rev-vdW-DF2 run on CH3N(CH2)CH3 adsorbate on Al/Cu-terminated η2-CuAl(001) slab (axes b < c < a) (remark: this method missed its lab check) finished: formation energy referenced to gas-phase CH4, NH3 and H2 = 1.54 eV
rev-vdW-DF2 run on CCH2CCHCHCC* on Ir(100) (remark: this method missed its lab check) finished: E_f (vs. CH4(g), H2(g)) = 5.97 eV